Q: What does r²SCAN-D4/SMD//B3LYP-D4 give for Ge–Ge bond scission in GeH₂(OH)-GeH₃ (Ge cluster model) by aqueous OH⁻ in the presence of N(CH₃)₄⁺ (3 additional explicit water molecules, 1 M preassociated etchant, associative pathway) (remark: this method missed its lab check)?
A: The complexation free energy at 25 °C (reactant complex minus separated reactants) is 0.9 kJ mol⁻¹, the relative Gibbs energy of TS1 (Ge-O bond forming and H transfer, 25 °C, separated reactants taken as zero) is 31.1 kJ mol⁻¹, the Gibbs free energy of the first intermediate (adduct) relative to the separated reactants at 25 °C is 23.4 kJ mol⁻¹, the ΔG_TS2 (Ge-Ge breaking, T = 25 °C, relative to the free reactants) is 64.4 kJ mol⁻¹, the relative Gibbs energy ΔG of INT2 (bond cleaved, incoming group bound to the central atom, 25 °C, separated reactants as zero) is 47.2 kJ mol⁻¹ and the G(TS3, H transfer) − G(isolated reactants) at 25 °C is 56.5 kJ mol⁻¹.

Task: estimate the PBE0-D3(BJ)/SMD//B3LYP-D4 result for Ga–O bond cleavage in Ga(OH)F(H₂O)-OGa(OH)₂(H₂O) (a cluster model of Ga₂O₃) by HF₂⁻ in aqueous solution (3 additional explicit waters, etchant concentration 1 mol/L, via initial coordination of the entering group to the metal) (remark: this method missed its lab check; includes the metal's uptake of water; the metal may hold too few waters; forms with a further bridge, which can be much lower, were left out).
Answer: complexation free energy at 25 °C (reactant complex minus separated reactants) -9.1 kJ mol⁻¹ and relative Gibbs energy of TS1 (Ga-F formation, 25 °C, separated reactants taken as zero) 17.7 kJ mol⁻¹

Q: What does PBE0-D3(BJ)/SMD//B3LYP-D4 give for Ge(OH)₃-SiH₃ Ge-Si bond oxidation by peracetic acid (PAA) with HF in water, cluster model of SiGe (extra explicit H2O: 3, etchant: 1 M and preassociated, oxidation: multistep) (remark: this method missed its lab check)?
A: The complexation free energy at 25 °C (reactant complex minus separated reactants) is 16.9 kJ mol⁻¹, the relative Gibbs energy of TS1 (Ge-F formation, 25 °C, separated reactants taken as zero) is 53.1 kJ mol⁻¹, the Gibbs free energy of the first intermediate (adduct) relative to the separated reactants at 25 °C is 36.4 kJ mol⁻¹, the Gibbs energy of the second transition state relative to the separated reactants (Si-F forms and Ge-F breaks, 25 °C) is 63.0 kJ/mol, the Gibbs energy of the second intermediate relative to the separated reactants, with the bond intact, 25 °C is 42.8 kJ mol⁻¹ and the Gibbs energy of the third intermediate relative to the separated reactants (with the bond whole, 25 °C) is 40.0 kJ/mol.

Q: What does ωB97M-V/C-PCM//B3LYP-D4 give for the aqueous cleavage of the Zn-Te bond of Zn(OH)(H2O)2-TeH (a cluster model of ZnTe) by HBr (3 further explicit waters, etchant at 1 mol/L, its parts already together, a path on which the metal first binds the new group) (remark: this method missed its lab check; includes the metal's uptake of water; the metal may hold too few waters)?
A: The complexation free energy at 25 °C (reactant complex minus separated reactants) is -68.2 kJ mol⁻¹, the relative Gibbs energy of TS1 (Zn-Br formation, 25 °C, separated reactants taken as zero) is -66.0 kJ mol⁻¹, the relative free energy of the pre-cleavage intermediate carrying a new non-aqua ligand on the metal (25 °C, sum of isolated reactants set to zero) is -87.0 kJ mol⁻¹, the ΔG(isolated reactants → transition state 2) for cleavage of the Zn–Te bond at 25 °C is -42.8 kJ mol⁻¹ and the relative Gibbs energy of the post-reaction complex (25 °C, separated reactants as zero) is -53.1 kJ mol⁻¹.

Task: estimate the ωB97M-V/SMD//B3LYP-D4 result for the aqueous-phase reaction of OH⁻ with GeH₂(GeH₃)-GeH₃ (Ge cluster model) that breaks the Ge-Ge bond (with 1 more explicit water and 1 M etchant, direct path bypassing any adduct) (remark: this method missed its lab check; with so few waters the separated reactants lie too high, so the etchant seems too reactive).
Answer: complexation free energy at 25 °C (reactant complex minus separated reactants) 27.1 kJ mol⁻¹, G_rel of the intermediate after bond scission and attachment of a new group to the center (25 °C, reference: separated reactants) 49.6 kJ mol⁻¹, TS2 free energy referenced to the free reactants (H-transfer step, T = 25 °C) 91.3 kJ mol⁻¹ and relative Gibbs energy of the post-reaction complex (25 °C, separated reactants as zero) 37.4 kJ mol⁻¹

Q: What does ωB97M-V/SMD//B3LYP-D4 give for the splitting of the W–N bond of WO₂(OH)-NHWO₂OH (a molecular model of the oxidised surface of tungsten nitride) on reaction with H₃PO₄ in water (3 additional explicit waters, etchant concentration 1 mol/L, via initial coordination of the entering group to the metal) (remark: this method missed its lab check; includes the metal's uptake of water; the metal may hold too few waters; forms with a further bridge, which can be much lower, were left out)?
A: The complexation free energy at 25 °C (reactant complex minus separated reactants) is -39.6 kJ mol⁻¹, the relative Gibbs energy of TS1 (W-O bond forming and H transfer, 25 °C, separated reactants taken as zero) is -19.6 kJ mol⁻¹, the free energy of intermediate 1 (bond not yet cleaved, new ligand other than water bound to the metal) at 25 °C with respect to the separated reactants is -67.0 kJ mol⁻¹, the ΔG of TS2 vs. separated reactants (W–O formation, 25 °C) is -43.8 kJ mol⁻¹, the G(INT2) − G(separated reactants) at 25 °C (bond intact, new non-aqua ligand on the metal) is -58.9 kJ mol⁻¹ and the relative Gibbs energy of the post-reaction complex (25 °C, separated reactants as zero) is -113.9 kJ mol⁻¹.

Task: estimate the LC-ωPBE-D3(BJ)/SMD//B3LYP-D4 result for the aqueous-phase hydrolysis of the Si-C linkage by H₃O⁺ in the Si(OH)₃-CH₃ cluster representing a low-κ organosilicate dielectric (dissociative mechanism, 6 additional explicit waters, etchant concentration 1 mol/L) (remark: this method missed its lab check; probably too high, as the hydronium must stay beside the bond).
Answer: complexation free energy at 25 °C (reactant complex minus separated reactants) 23.8 kJ mol⁻¹, Gibbs energy of the first transition state relative to the separated reactants (Si-C breaks and H transfer, 25 °C) 175.7 kJ/mol, Gibbs energy of the first intermediate relative to the separated reactants (with the bond broken and nothing in its place, 25 °C) 147.6 kJ/mol, TS2 free energy referenced to the free reactants (H-transfer step, T = 25 °C) 147.5 kJ mol⁻¹, free energy of INT2 (bond broken, no replacement group bound) with respect to the isolated reactants at 25 °C 134.1 kJ mol⁻¹ and relative Gibbs energy of the post-reaction complex (25 °C, separated reactants as zero) -55.6 kJ mol⁻¹